Computed values

4H-CSi (P6₃mc, no. 186), germanium–magnesium defect pair (Ge_Si–Mg_Si), at the h site of Si and the k site of Si, spin moment 1 μB in charge state -1 and 0 μB in charge state -2; r2SCAN (remark: the pair isn't bound at some charges; from an extrapolated curve; such barriers missed their lab check, and real ones can be far lower); classical activation energy for hole capture at charge -2, from the CC diagram 0.94 eV
(0001) surface of β-Si₃N₄ bearing 6.0 NH₂ and 6.0 NH per square nanometer, gain peak (mostly the O-C stretch of CH3 bonded to O) in the infrared difference spectrum (after less before, reacting groups only, field normal to the surface, 20 cm-1 line width) of the step N-H* + SiPh(OMe)3 → N-SiPh(OMe)2* + MeOH, cell area 1.5 nm²; r²SCAN+rVV10 (remark: such values missed their lab check in r2SCAN+rVV10; the product may have lower forms); harm. freq. 1087 cm^-1
the reaction SiI3CH3* → SiI2CH3* + I* on Mo/Si-terminated tetragonal MoSi2(110); harmonic transition-state theory on optB88-vdW//rev-vdW-DF2 (remark: the same calculation in rev-vdW-DF2 missed its lab check on barriers; the saddle has no imaginary mode on a rigid slab; the barrier may be too low, as DFT didn't follow the whole path; an earlier saddle may be higher); log10 of the forward rate constant in s⁻¹ at 200 °C 9.3; log10 of the forward rate constant in s⁻¹ at 300 °C 9.8; log10 of the forward rate constant in s⁻¹ at 400 °C 10.3; common logarithm of the rate constant of the back reaction in s⁻¹ per site, at 300 °C and unit coverages 3.2; log10 of the fraction of gas-phase collisions with the surface that lead to reaction at 300 °C 0.0
aqueous oxidation of the Ge-H bond of GeH₃-H by H₂O₂ with F⁻, concerted oxidation pathway, 3 extra explicit waters, 1 mol L⁻¹ pre-associated etchant; ωB97M-V/SMD//B3LYP-D4 (remark: this method missed its lab check; probably too high, as this functional overestimates saddles with a long O-O bond; ωB97M-V's barriers for Ge and SiGe are far above those from measured etch rates); Gibbs free energy barrier at 25 °C (largest rise from the reactants or any preceding minimum) 165.3 kJ mol⁻¹; common logarithm of the transition-state theory (TST) rate per bond per second with 1 molar pre-associated etchant at 25 °C -16.2
α-cristobalite SiO2(101) with 4.9 single silanols per nm², band of the bend of OH bonded to Si (mixed with the Si-O stretch of OH bonded to Si; 2 modes per cell) at the reacting site before the step O-HfBr3* + NH3 → O-HfBr2(NH2)* + HBr (earlier: HfBr4 binds at O-H and loses Br as HBr), 1.6 nm² cell; r²SCAN+rVV10 (remark: such values missed their lab check in r2SCAN+rVV10); lowest harmonic frequency in the band 879 cm^-1; maximum harmonic wavenumber among the band's modes 896 cm^-1; harmonic infrared absorption frequency for surface-normal polarisation 886 cm^-1; harmonic wavenumber for an electric field parallel to the surface 895 cm^-1
Ir(111)-(2×2) with 0.25 ML of O in fcc sites, surface Ir atom (bonded to 9 Ir, and to Br of the adsorbate; 1.2 Å below the adsorbate-free surface's top heavy atom; one of 2 alike) beside intact adsorbed SiBr4, adsorbed at a surface density of 0.98 × 10¹⁴ per cm²; r²SCAN+rVV10 (remark: at best metastable, as a reacted form is lower); minimum bond distance r_min(Ir–Ir) 2.69 Å; longest Ir-Ir bond distance 2.74 Å; d(Ir–Br_ads) 2.51 Å
CH₄ on the bare, symmetric-dimer (2×1)-reconstructed diamond(100) surface, adsorbed as the whole molecule, 0.99 per square nanometre; r²SCAN+rVV10 (remark: this method missed its lab check; a lower magnetic state wasn't used); E_ad (negative values indicate attraction to the surface) -0.16 eV
B₂Zr (P6/mmm, no. 191), niobium dopant on a zirconium site (Nb_Zr); r2SCAN; partial charge on niobium from Bader analysis 1.35 e; Nb site moment, m(Nb) 0 μB; V_rel -3.5 Å3; minimum Nb-B distance 2.53 Å; minimum Nb-Zr distance 3.16 Å
H₂ adsorbed at Ru(0001) with 1.9 nm⁻² of pre-adsorbed Me-amd, 1.59 nm² cell, Me-amd: N,N'-dimethylacetamidinate; rev-vdW-DF2; minimum adsorbate–surface H–Ru distance 1.71 Å; H–H bond distance in the adsorbate 0.98 Å
bare GaN(10-10), F atom (bonded to Ga of the surface; F-surface Ga 1.74 Å) of reacted NF3 (split into N2 (with N from the slab, on Ga) and 3 × F (on Ga)), coverage 1.01 per nm²; HSE06 ΔSCF on r²SCAN+rVV10 geometries (remark: its lab check passed, but had no case like this; other products may be lower); F 1s core-level binding energy (CLBE, from the surface's pre-adsorption vacuum level, aligned to one measured peak) 688.95 eV
hydroxylated m-HfO₂(1̄11) with terminal and bridging OH coverages of 2.3 and 2.3 nm⁻², C atom (in C2H7N, which has no bond to the surface; bonded to 3 H and N; one of 2 alike) of reacted Zr(NMe2)4 (split into C6H18N3Zr (on Hf and O) and C2H7N (with H from the slab, with no bond to the surface)), adsorbed at a surface density of 0.76 × 10¹⁴ per cm²; HSE06 ΔSCF on r²SCAN+rVV10 geometries (remark: not checked against measurements; other products may be lower); ΔE_B C 1s relative to Zr(NMe2)4 in the gas phase, C with 3 H and N neighbours, averaged over 8 atoms -0.13 eV
reaction Rh(EtCp)* + O* → Rh* + cyclo[C(CH2CH3)CH(O)CHCHCH]* on Rh(100); rev-vdW-DF2 (remark: this method missed its lab check; the saddle is only one stage's, and another may be higher; DFT didn't follow the whole path); E_a relative to separately adsorbed reactants 1.79 eV
gas-phase dissociative ionization e⁻ + Si(NH2)(OMe)3 → Si(OMe)3⁺ + NH2 + 2 e⁻; CCSD(T)//ωB97X-D3(BJ) (remark: not checked against measurements); thermodynamic energy threshold E_thr at 0 K 10.99 eV
polar Pca2₁ phase of Hf₀.₅Zr₀.₅O₂ with 12.5 cat.% Ta and N on 6.25% of anion sites, unstressed, one Hf₁₄Zr₁₄Ta₄O₆₀N₄ SQS, uniform polarization inversion, SA-type oxygen displacement across the cation planes, Pbcm structure on the path; HSE06 on r²SCAN+rVV10 geometries (remark: not checked against measurements); ΔE_sw (switching barrier) 160.2 meV per formula unit
Si₃Ti₅ (P6₃/mcm, no. 193), interstitial argon diffusion, [001] direction (fastest transport), Ar partial pressure 1 bar, extrapolated from infinite dilution, compounds not considered; r²SCAN+rVV10 + harmonic transition-state theory on rescaled r²SCAN geometries and vibrations (remark: not checked against measurements; one saddle of the network is mostly a move of host atoms, with an assumed prefactor); log10 permeability in atoms/(m·s) at 100 °C -79.5; log10 permeability in atoms/(m·s) at 400 °C -37.6; log10 permeability in atoms/(m·s) at 800 °C -18.2
surface step SiH₃CH₃* → SiH₂CH₃* + H* on the Si-terminated (011) facet of MnP-structured RhSi (axis convention b < a < c) at 12.6 Si/nm² precoverage, surface cell area 1.58 nm²; rev-vdW-DF2 (remark: this method missed its lab check on clean surfaces' barriers; the search may have missed a lower arrangement of the layer; it binds differently on the clean surface); change in apparent activation energy relative to the clean surface, both measured from the gas phase 0.69 eV
monoclinic ZrO2 (P21/c), Ga on Zr's site, net spin 2 μB at charge +1 and 1 μB at charge 0, in a metastable form at charge 0; DD-r²SCAN + one-dimensional multiphonon theory with HSE06 coupling (remark: the same atoms are lower as another defect; the host also self-traps holes; from an extrapolated curve; near or past the s-wave limit, so it only shows fast capture; such values missed their lab check badly, and real capture can be far faster); hole capture cross section by direct multiphonon emission at 300 K for the defect in charge state 0 3.8e-14 cm²
H₂O adsorbed on Mo(110) with an Cl precoverage of 5.3 nm⁻², surface cell area 1.12 nm²; r²SCAN+rVV10//rev-vdW-DF2 (remark: the same calculation in rev-vdW-DF2 missed its lab check on clean surfaces); adsorption energy, with more negative values meaning stronger binding -0.73 eV; change in adsorption energy relative to the clean surface (positive = weaker binding) 0.07 eV
amorphous indium-zinc oxide (1:1 In:Zn), Zn atom (bonded to 4 O; 3.64 Å from the defect) at an O vacancy holding one H (charge -1; as H on metal; the missing O was bonded to 1 In and 2 Zn; nearest metals Zn at 1.7 Å, Zn at 1.9 Å, In at 2.1 Å, Zn at 3.3 Å and Zn at 3.5 Å); LAK on r²SCAN geometries (remark: such values missed their lab check; a learned potential made the glass; it may ionize in a larger cell; metals trap two of the electrons, and in HSE06 such forms are almost never as stable as charge +1; the sign means little, as η is near 1); C_Q (e²qQ/h) of ⁶⁷Zn -20.5 MHz
gas-phase reaction Y(C5Me5)3 → Y(C5Me5)2 + C5Me5; a collision-limit estimate on PBE0-D3(BJ) (remark: not checked against measurements); upper-bound log10 k(p→∞) at 200 °C, with k in s⁻¹ 1.6
uncovered (110) surface of GeO₂ with the rutile structure, ordered monolayer of the phosphonic acid C10H6F17O3P (R-PO(OH)2 → RPO3H* + H*, R = 1H,1H,2H,2H-perfluorodecyl, H* on a surface anion), Γ = 2.24 molecules nm⁻², 2/cell; BEEF-vdW on rev-vdW-DF2 geometries (remark: this kind of calculation missed its lab check; sensitive to the slab's thickness; such changes were mostly too negative; protons moved, so the layer isn't quite the equation's product); coating-induced vacuum level shift without band bending -0.80 eV
romarchite (OSn), yttrium–yttrium defect pair (Y_Sn–Y_Sn), in the q = 0 charge state; r2SCAN (remark: such values missed their lab check); initial-state chemical shift of the oxygen 1s binding energy, referenced to the perfect lattice, for the atom with the higher value of 2 distinct kinds lying 4.2 Å from the centre of the defect -0.11 eV; initial-state ΔBE(O 1s) vs. defect-free crystal (single atom at r = 4.3 Å from defect center) -0.16 eV; initial-state ΔBE(O 1s) vs. defect-free crystal (single atom at r = 4.9 Å from defect center) -0.12 eV
MgZnO₂ in space group Pmc2₁ doped to 2.6×10²¹ cm⁻³ with Sb on the Zn sublattice (12.5% of sites), ordered alloy, periodic neutral dopants, undoped r2SCAN lattice parameters, site sym. m, w/o SOC; LAK on r²SCAN geometries (remark: not checked against measurements; the host is distorted throughout the cell; another form is close in energy, and other methods may prefer it; one dopant per cell can't show mixed charge states); number of itinerant carriers in the host bands per dopant 0.00
EtSH adsorbed on hydroxylated α-Al2O3(1-102), with 4.1 terminal OH and 4.1 bridging OH per nm², adsorbed as the whole molecule, 0.82 per square nanometre; r²SCAN+rVV10 (remark: at best metastable, as a reacted form is lower in r2SCAN+rVV10); shortest S-Al bond length between adsorbate and surface 2.44 Å; length of the shortest S-H···O H-bond, measured from the adsorbate H atom to the acceptor 1.43 Å; largest Δd(S-H) on adsorption 0.120 Å; largest Δd(S-C) on adsorption 0.011 Å